First-principles data

Task: estimate the HISS result for an extra carbon atom in an interstitial position near the SiO2/SiC(11-20) boundary (4H polytype) (depth 6.3 Å in 4H-SiC (interface 2), coordination 1C+2Si for q = +2, 1C+3Si for q = -2) (remark: one site in one model; shallow levels aren't counted).
Answer: lowest-formation-energy charge state with the Fermi level at the valence band edge of 4H-SiC 2 e and thermodynamically stable charge state with the Fermi level at the 4H-SiC CBM -2 e